{"compound": "Pb8Fe3F24", "space_group": "P-1", "method": "r2SCAN+U", "stiffness matrix element C11 [GPa]": 78.7, "stiffness matrix element C12 [GPa]": 43.3, "stiffness matrix element C13 [GPa]": 38.0, "stiffness matrix element C22 [GPa]": 88.9, "stiffness matrix element C23 [GPa]": 34.4, "stiffness matrix element C33 [GPa]": 76.0}
{"compound": "Ba3La3MgTe8", "space_group": "R-3m", "method": "r2SCAN+rVV10", "average volume of barium atoms by Bader partitioning [Å3]": 29.5, "average volume of lanthanum atoms by Bader partitioning [Å3]": 24.2, "average volume of magnesium atoms by Bader partitioning [Å3]": 7.6, "average volume of tellurium atoms by Bader partitioning [Å3]": 51.8}